{"compound": "Y3CoAlS7", "space_group": "No. 173", "system": "V_Y^{0} center, periodic cell with 24 atoms", "method": "HLE17", "remark": "doubtful: the moment doesn't fit the electron count, so bands are partly filled on this k-mesh", "net spin magnetic moment per cell [Bohr magnetons]": 0.883, "max. atomic spin moment m_s [Bohr magnetons]": 0.160}
{"compound": "hexagonal MnCoGe", "system": "Au_Co center, 1 of 12 replaced", "method": "r2SCAN+rVV10", "remark": "doubtful", "net spin magnetic moment per cell [Bohr magnetons]": 51.55}
{"compound": "In2GaPAs2", "space_group": "No. 6", "system": "Sn_As center (site 4 of 4), 1 of 8 replaced", "method": "vdW-DF2", "remark": "doubtful: the moment doesn't fit the electron count, so bands are partly filled on this k-mesh", "net spin magnetic moment per cell [Bohr magnetons]": 0.554, "max. atomic spin moment m_s [Bohr magnetons]": 0.114}
{"compound": "Hf2WTiO8", "space_group": "Pm", "system": "Nb substituting for Hf (site 1 of 2), 1 in 4", "method": "DFT-HSE06", "remark": "doubtful: the cells may be in different spin or electronic states, so their differences needn't come from the stated change", "net spin magnetic moment per cell [Bohr magnetons]": 3}
{"compound": "YScN2", "space_group": "No. 47", "system": "V_Sc^{0} center (site 2 of 2), periodic cell with 24 atoms", "method": "TASK", "remark": "doubtful: the moment doesn't fit the electron count, so bands are partly filled on this k-mesh", "net spin magnetic moment per cell [Bohr magnetons]": 2.824, "max. atomic spin moment m_s [Bohr magnetons]": 0.378}
{"compound": "NiWO4", "space_group": "P2/c", "system": "In substituting for Ni, 1 in 4", "method": "DFT-r2SCAN", "remark": "not the ground state", "net spin magnetic moment per cell [Bohr magnetons]": 5, "max. atomic spin moment m_s [Bohr magnetons]": 1.600}
{"compound": "KLi2SbSe4", "space_group": "No. 121", "system": "Bi_Se center, 1 of 16 replaced", "method": "DFT (LDA)", "remark": "doubtful", "net spin magnetic moment per cell [Bohr magnetons]": 0.197, "max. atomic spin moment m_s [Bohr magnetons]": 0.036}
{"compound": "SrZn2F6", "space_group": "C2/m", "system": "neutral Zn vacancy, 36-atom cell", "method": "r2SCAN+D3(BJ)-ATM", "remark": "doubtful", "net spin magnetic moment per cell [Bohr magnetons]": 2}
{"compound": "boron nitride", "space_group": "No. 187", "system": "Au_B center (site 1 of 2), 5.56% Au-doped", "method": "rVV10", "net spin magnetic moment per cell [Bohr magnetons]": 2, "max. atomic spin moment m_s [Bohr magnetons]": 0.393}
{"compound": "TiBi2FeO6", "space_group": "R3", "system": "neutral Bi vacancy (site 2 of 2), 30-atom cell", "method": "DFT-r2SCAN", "net spin magnetic moment per cell [Bohr magnetons]": 15, "max. atomic spin moment m_s [Bohr magnetons]": 4.045}
{"compound": "ordered K0.4Li0.6I", "space_group": "No. 12", "system": "Zn_Li center (4-fold site), 1 of 9 replaced", "method": "r2SCAN+rVV10", "net spin magnetic moment per cell [Bohr magnetons]": 1, "max. atomic spin moment m_s [Bohr magnetons]": 0.420}
{"compound": "Y2InAlN4", "space_group": "No. 6", "system": "V_N^{0} center (site 4 of 4), periodic cell with 32 atoms", "method": "DFT-r2SCAN", "net spin magnetic moment per cell [Bohr magnetons]": 1, "max. atomic spin moment m_s [Bohr magnetons]": 0.136}
{"compound": "Fr2AgBiCl6", "space_group": "No. 225", "system": "V_Cl^{0} center, periodic cell with 30 atoms", "method": "DFT-PBEsol", "net spin magnetic moment per cell [Bohr magnetons]": 1, "max. atomic spin moment m_s [Bohr magnetons]": 0.308}
{"compound": "YMnPt6", "space_group": "No. 123", "system": "Zn_Pt center (next to 4 Mn and 8 Pt), 1 of 24 replaced", "method": "DFT-HSE06", "remark": "doubtful", "net spin magnetic moment per cell [Bohr magnetons]": 20.64}
{"compound": "Hf2WIrO8", "space_group": "No. 65", "system": "V_Hf^{0} center, periodic cell with 24 atoms", "method": "AM05", "net spin magnetic moment per cell [Bohr magnetons]": 1.954, "max. atomic spin moment m_s [Bohr magnetons]": 0.922}
{"compound": "TiFe2Ga", "space_group": "Fm-3m", "system": "neutral Ga-on-Ti antisite, 32-atom cell", "method": "DFT-r2SCAN", "remark": "doubtful: the cell may not be fully relaxed", "net spin magnetic moment per cell [Bohr magnetons]": 23.33, "max. atomic spin moment m_s [Bohr magnetons]": 2.149}